Calculated properties

Calculations on the gas-phase reaction GaBr3(OH2) → GaBr3 + H2O with ωB97M(2)//PBE0-D3(BJ) (remark: this method missed its lab check) yield a BDE at 298 K of 71.8 kJ/mol.

Calculations on an O atom (bonded to 2 Ga and 2 Zn; 3.98 Å from the defect) at an O vacancy (charge 0; the missing O was bonded to 2 In, 1 Ga and 1 Zn; nearest metals In at 1.9 Å, Zn at 2.0 Å, Ga at 2.0 Å, In at 2.1 Å and Zn at 3.3 Å) in amorphous InGaZnO4 with r2SCAN meta-GGA (remark: not checked against measurements; a learned potential made the glass; with the core hole its sign may differ) yield an O 1s XPS binding energy shift (initial-state approximation) referenced to the mean of all O sites in the defect-free film of 0.12 eV and an O 1s BE shift (initial state only, same atom, defective minus pristine) of 0.11 eV.